Computed values

## hexagonal pentatantalum trisilicide (P6₃/mcm, #193), biaxially strained by -2% in the (0001) plane
DFT-PBE results
cell length a: 7.375 Å
lattice parameter c: 5.343 Å
density: 13.05 g/cc
mean distance to the closest neighbouring atom: 2.575 Å
minimum first-shell coordination distance d_min of Si: 2.558 Å
maximum first-shell Si–neighbour separation r_max: 3.072 Å
measured: unstrained Ta5Si3 (Mn5Si3 type, P63/mcm): a = 7.459, c = 5.215 Å (Nowotny phase); unstrained Ta5Si3 (hexagonal, P63/mcm): density = 13060 kg/m³

## ordered Hf₀.₂₅Ti₀.₇₅Si (Pm, #6), biaxially strained by +2% in the (001) plane
DFT-r2SCAN results
cell length a: 5.161 Å
b: 3.740 Å
lattice parameter c: 6.509 Å
density: 5.743 g/cc
mean distance to the closest neighbouring atom: 2.528 Å
minimum first-shell coordination distance d_min of Ti: 2.581 Å